formula & space group & case & theory & remark & surface energy σ [J/m2] \\
\hline
(101)-oriented Ca4SnP surface & P4/mmm & 4.1 Å thick film & DFT (PBEsol) & - & 0.54 \\
(010)-oriented Sc3BiS6 surface & P21/m & 7.5 Å thick film & r2SCAN meta-GGA & - & 0.66 \\
(100)-oriented YNi4Sb2 surface & P42/mnm & 7.4 Å thick film & r²SCAN+rVV10 & - & 1.57 \\
Nb3Al2 & P4/mbm & (100) surface, 17.4 Å film & HSE12s & doubtful: it includes the strain energy of another functional's geometry & 2.80 \\
SrPt2Si & P6222 & (11-20) surface, 10.3 Å film & HSE12s & doubtful: it includes the strain energy of another functional's geometry & 1.33 \\
(100)-oriented LaScPt2Zn surface & I-4m2 & 8.1 Å thick film & MS-B86bl & doubtful: it includes the strain energy of another functional's geometry & 1.19 \\
(100)-oriented TaPd3 surface & Pmmn & 11.3 Å thick film & HISS & doubtful: it includes the strain energy of another functional's geometry & 1.91 \\
(010)-oriented La4Br5Cl surface & C2/m & 6.0 Å thick film & r2SCAN meta-GGA & - & 0.45 \\
(100)-oriented Pd5Au4Ag2 surface & P-1 & 9.5 Å thick film & EAM (force field) & - & 1.55 \\
(001)-oriented MoNi2 surface & I4/mmm & 10.7 Å thick film & DFT-LDA & doubtful: it includes the strain energy of another functional's geometry & 2.65 \\
Ti2MoAu & Fm-3m & (110) surface, 11.1 Å film & TM & doubtful: it includes the strain energy of another functional's geometry & 2.37 \\
(101)-oriented HfZr2Ga2 surface & P4/mbm & 11.5 Å thick film & DFT (PBEsol) & - & 2.09 \\
(100)-oriented Mg2C3 surface & Pnnm & 7.9 Å thick film & PBEsol+D3(BJ) & doubtful: it includes the strain energy of another functional's geometry & 1.74 \\
(100)-oriented CsLiMgS2 surface & I-4m2 & 6.2 Å thick film & DFT (PBEsol) & - & 0.68 \\
(010)-oriented CoPS surface & Pmn21 & 13.1 Å thick film & DFT (PBEsol) & - & 1.74 \\
La3NiSn & P63/mmc & (10-10) surface, 6.4 Å film & HISS & doubtful: it includes the strain energy of another functional's geometry & 0.63 \\
(11-20)-oriented ZnSn2Bi surface & R3m & 8.7 Å thick film & DFT-LDA & doubtful: it includes the strain energy of another functional's geometry & 0.51 \\
MgZr2In & I4/mmm & (100) surface, 8.7 Å film & r²SCAN+SOC & doubtful: it includes the strain energy of another functional's geometry & 1.45 \\
(010)-oriented BaPt2GeBi surface & P21/m & 9.3 Å thick film & HSE12 & doubtful: it includes the strain energy of another functional's geometry & 0.68 \\
(010)-oriented Y2IrNi surface & Amm2 & 11.6 Å thick film & TM & doubtful: it includes the strain energy of another functional's geometry & 1.69 \\
(001)-oriented NbVMo3 surface & Cmcm & 6.6 Å thick film & PET-OMAD-S (machine-learned potential) & - & 2.82 \\
ZrTi2V2N5 & I4/mmm & (110) surface, 8.5 Å film & r²SCAN+SOC & doubtful: it includes the strain energy of another functional's geometry & 1.21 \\
Fe3Sn & Pm-3m & (111) surface, 6.5 Å film & DFT-LDA & doubtful: it includes the strain energy of another functional's geometry & 1.67 \\
(10-11)-oriented Co2Al3 surface & R-3m & 9.4 Å thick film & r²SCAN+rVV10 & doubtful: it includes the strain energy of another functional's geometry & 1.69 \\